InSb2Se3 [P-1] | r2SCAN+rVV10 | shear modulus G 16 GPa | modulus of elasticity in tension 41 GPa
tetragonal zircon bismuth vanadate [I41/amd] | DFT (r2SCAN) | magnetization M 0.00 μ_B/atom
iron indium oxide (Fe29InO40) [I-4] | r2SCAN+U | mass density 5.18 g cm⁻³ | energy above the convex hull of competing phases 6 meV/atom
potassium vanadium telluride (K2V3Te6) [C2/m] | r2SCAN+rVV10 | mass density 5.00 g cm⁻³ | energy above the convex hull of competing phases 21 meV/atom | cohesive energy 3.59 eV per atom | Fermi-level density of states 0.34 per eV per atom
gallium chromium selenide (GaCr5Se8) [F-43m] | PBEsol+DMFT at 600 K with a fixed double counting | magnetic-ion PDOS normalized to the total DOS at the poorer DMFT gap edge (0 when the gap is absent or determined by a wide band) 19 %
calcium tin fluoride (CaSnF6) [Fm-3m] | hybrid DFT (HSE06) | calculated energy gap 8.09 eV
Mn3Ga2Al2 [Cmmm], (010) surface | DFT (r2SCAN) | surface formation energy 1.11 J m⁻²
titanium copper oxide (Ti3CuO) [Cmcm], (1 3 0) face | DFT (r2SCAN) | surface formation energy 1.86 J m⁻²
(0001)-oriented Ti2InN MAX phase surface | DFT (r2SCAN) | surface formation energy 1.92 J m⁻²
potassium sodium antimonide (K2NaSb) [Cmcm] | hybrid DFT (HSE06) | calculated lowest direct bandgap 0.88 eV
manganese cobalt germanide (MnCo4Ge6) [I-42m], (0 0 1) face | DFT (r2SCAN) | surface formation energy 1.53 J m⁻²
Be2Ge2As3P [C2] | HSE06, with r2SCAN's spin-orbit correction | calculated cell absorber Eg 1.25 eV
elpasolite Cs2KScCl6 [Fm-3m] | hybrid DFT (HSE06) | calculated energy gap 5.68 eV
As2Cl [C2/m] | r2SCAN+rVV10 | mass density 3.97 g cm⁻³ | energy above the convex hull of competing phases 45 meV/atom | cohesive energy 2.84 eV per atom
CdAl4As4S [I-4] | DFT (r2SCAN) | shear modulus G 36.3 GPa | modulus of elasticity in tension 93 GPa
Ag2MgSnSe4 [I-42m] | r2SCAN+rVV10 | mass density 5.19 g cm⁻³ | energy above the convex hull of competing phases 32 meV/atom | cohesive energy 3.35 eV per atom